Computed values

TiNbSbO6 (Cc), element: O
functional: HSE06, with a core hole and no reference
average O 1s binding energy (HSE06, core hole): 527.38 eV

pyrochlore lanthanum cerate
functional: HSE06, with a core hole and no reference
average O 1s binding energy (HSE06, core hole): 525.81 eV